Within r²SCAN, Bi₂Ge₂O₇ in P2₁/c is found to have a calculated E_gap of 4.03 eV.
Within r²SCAN, Cr5Ge3 in I4/mcm is found to have a V/N of 14.7 Å3/atom.
Within TASK, AgGa₂AsS₂ in I4̄m2 is found to have a calculated difference between the minimum direct gap and the fundamental gap with the TASK functional of 0.00 eV.
Within r²SCAN, MnSe in P6₃/mmc is found to have a bulk modulus of 71 GPa.
Cr3SnS8 in R-3m was studied in r²SCAN, where its plasma frequency anisotropy ωp,mid/ωp,max along the principal axes equals 1, its solar absorptance of a flat surface equals 67 %, its T_vis (daylight, 10 nm thick film) equals 62 %, its plasmonic FOM (−Re ε/Im ε) at 633 nm equals 0.00, its optical reflectivity at a wavelength of 633 nm equals 25 % and its polarised reflectance contrast ΔR at 633 nm equals 0 points.
W₃B₂C in Cmcm was studied in r²SCAN+D4, where its V/N equals 10.4 Å3/atom.
Ca₂Pd₂Zn in Immm was studied in r²SCAN, where its theoretical density equals 5.62 g/cm3, its formation energy with respect to competing phases equals -26 meV/atom, its cohesive energy Ec equals 3.47 eV/atom and its total DOS at the Fermi energy equals 0.40 per eV per atom.
Within HSE, AgCdTiNbO₆ in R3 is found to have a calculated E_gap of 3.62 eV.
WRuB4 in P-6m2 was studied in r²SCAN, where its E_f equals -0.31 eV/atom.
ZnInAlGeN₄ in I4̄ was studied in r²SCANh, where its V/N equals 11.9 Å3/atom.
Ag₂CdSnTe₄ in I4̄ (temperature: 600, carriers: electrons, doping: 19) was studied in AMSET, without screening, in r²SCAN with spin-orbit coupling, where its electron mobility at 600 K (AMSET) equals 635 cm² V⁻¹ s⁻¹, its Seebeck coefficient calculated with AMSET at 600 K and an electron concentration of 10¹⁹ cm⁻³ equals -123 μV/K and its AMSET power factor at 600 K and optimal electron doping equals 6.2 μW/(cm K²).
Within r²SCAN+rVV10, CdGa₆As₄Se₄ in F4̄3m is found to have a calculated E_gap of 0.36 eV.
Pr₂₃Os₇Tl₄ in P6₃mc was studied in GGA-PBEsol, where its V/N equals 28.3 Å3/atom.
Within HSE, TlBaLaSc₂Se₂S₄ in Cc is found to have a calculated direct band gap of 2.34 eV.
Within r²SCAN, from the Fermi surface, Be₄Si in I4/m is found to have a mean plasma frequency of 10.39 eV.
TlSb₂O₆ in P3̄1m was studied in r²SCAN+rVV10, harmonic, where its r2SCAN frequency of the lowest optical mode at Γ (negative values denote imaginary frequencies) equals 91 cm-1, its r2SCAN wavenumber of the highest optical mode at Γ excluding the non-analytical term equals 650 cm-1, its r2SCAN frequency of the softest cell-doubling mode (imaginary shown as negative) equals -210 cm-1, its frequency of the most unstable phonon mode from r2SCAN (negative, or 0 if all modes are stable) equals -210 cm-1 and its r²SCAN maximum phonon frequency ω_max equals 657 cm-1.
Within r²SCAN+rVV10, a (011̄) slab of Tl₂PdAs₄Se₈ in P1̄ is found to have a surface energy of 0.31 J m⁻².
Within r²SCAN+rVV10, CsSb₂O₆ in Fd3̄m is found to have a bulk modulus of 121 GPa.
Within r²SCAN+rVV10, the (011) surface of CdIn3SnP5 in C2221 is found to have a surface energy of 0.84 J m⁻².
Within r²SCAN, Nb₆IrAl in Pm3̄ is found to have an E_f of -0.38 eV/atom.
Within r²SCAN+rVV10, a (101̄1) slab of NaSnN in R3m (remark: may be polar) is found to have a surface energy of 1.04 J m⁻².
Within r²SCAN, PtSn₄ in Ccce is found to have an E_f of -0.22 eV/atom.
Sr₂LaO₃ in R3̄m was studied in r²SCAN+rVV10 (remark: only rough, in a semimetal), where its plasma frequency anisotropy ωp,mid/ωp,max along the principal axes equals 1.
Within r²SCAN+U+rVV10, BeCo₂O₄ in Fd3̄m is found to have a bulk modulus of 251 GPa.
1T-VCl₂ in P3̄m1 was studied in HSE06+D3, where its magnetic moment equals 0.00 μ_B/atom.
Within r²SCAN, CuAl₄ in Cmmm is found to have a shear modulus G of 29 GPa and an E of 78 GPa.
VW₂B₆ in R3̄m was studied in r²SCAN+rVV10, where its V/N equals 8.8 Å3/atom.
Within r²SCAN+U, BaTiV₂O₆ in Cmc2₁ is found to have a bulk modulus of 102 GPa.
Within r²SCAN, Ba₁₃GeO₁₄ in P2₁/m (gap: HSE06, wavelength: 589, thickness: 500) is found to have a calculated Kane energy EP of the lowest direct interband transition of 0.01 eV.
CsZnScS₃ in Cmcm was studied in r²SCAN+rVV10, where its maximum phonon frequency ω_max at the Gamma point (no NAC) equals 349 cm-1, its fraction of the total IR intensity in the strongest line equals 40 %, its IIR of the most intense line equals 1027 km/mol per formula unit and its ΣI_IR/V (all modes) equals 17.31 km/mol per Å³.
Within r²SCAN+U, a (111) slab of FeIn₃O₆ in Ia3̄ is found to have an IP of 6.25 eV.
Within r²SCAN, LaNdAl₂O₆ in R32 is found to have an E_f of -3.59 eV/atom.